Simulation summary

Q: What does DFT-r2SCAN give for Mn4Al4Si3Ge [I4mm] (remark: doubtful: it includes the strain energy of another functional's geometry)?
A: The enthalpy of mixing ΔH_mix from the P4/nmm end members MnAlGe and MnAlSi is 8.016 meV per atom.